Compound, Space group, Functional, Remark, Bulk modulus [GPa]
tetragonal HfZrO4, I4_1/a, DFT-r2SCAN, -, 197
orthorhombic Pt3Ni3Cr2, Fmmm, MACE-MPA-0 (machine-learned potential), -, 201
tetragonal AgAu2Mo, P4/mmm, MACE-MPA-0 (machine-learned potential), -, 149
tetragonal Ga2IrRhBa, I-4m2, DFT-PBEsol, -, 76
tetragonal Fe8SbAs3, I4mm, DFT-PBEsol, -, 146
tetragonal Al2Se2Te, I4_1md, DFT-PBEsol, -, 24
SrCd2C3N6, C2/m, DFT-r2SCAN, -, 84
B4AsBi3, I-42m, PET-OMAD-S (machine-learned potential), -, 87
cubic Cu2YMg, Fm-3m, PET-MAD-S 1.6 (machine-learned potential), -, 65
Ga2AlP2As, P3m1, DFT-PBEsol, -, 80
tetragonal Fe2BaSbAs, I4mm, PET-OMat-S (machine-learned potential), -, 53
rhombohedral Ga3Sr, R-3m, PET-OMat-S (machine-learned potential), -, 31
tetragonal PoGa2Te4, I4/m, DFT-PBEsol, -, 22
monoclinic PbSnK4Se2Te2, Pm, DFT-PBEsol, -, 14
cubic AlCuIr2, Fm-3m, DFT-PBEsol, -, 255
rhombohedral Cd3HgS3Se, R3m, DFT-PBEsol, -, 58
rhombohedral CuV3Ti2, R-3m, DFT-PBEsol, -, 165
Au3NbSeTe3, R3m, DFT-PBEsol, -, 33
tetragonal CuZnBa2, P4/mmm, DFT-PBEsol, -, 26
tetragonal Mg2Cs2AsSb, P4mm, N12, -, 14
TiCu3Al4, P4/mmm, SevenNet-l3i5 (machine-learned potential), doubtful: it relaxed to a cell whose proportions differ from the given one's by over 8%, 112
tetragonal NiRhHg4, I4/mmm, DFT-r2SCAN, -, 98
cubic PdCaF6, Fm-3m, SevenNet-l3i5 (machine-learned potential), -, 65
triclinic GaPOTeSe2, P1, SevenNet-l3i5 (machine-learned potential), -, 15
trigonal BiTiLaO6, P312, DFT-PBEsol, -, 129
monoclinic Cd3AsBr2Cl, Pm, DFT-PBEsol, -, 16
Mg2ZrTi3O10, Cm, SevenNet-0+D3(BJ) (machine-learned potential), -, 155
trigonal Zn5BeO6, P31m, PET-OMat-S (machine-learned potential), -, 137
TiRuAl6, P4/mmm, DFT-PBEsol, -, 130
ScPtAs, F-43m, MACE-MPA-0 (machine-learned potential), -, 120
orthorhombic Ga2Te3 (gallium sesquitelluride), Imm2, DFT-r2SCAN, -, 26
triclinic InNa2SbI5Br, P1, DFT-PBEsol, -, 15